scheelite lithium yttrium tetrafluoride
functional: r2SCAN+rVV10
mass density: 4.05 g/cm^3
signed distance to the hull of all other phases (positive above): 1 meV per atom
cohesive energy of the solid: 5.68 eV per atom
lab value: density 3.99 g/cm³ (tetragonal, single crystal, undoped)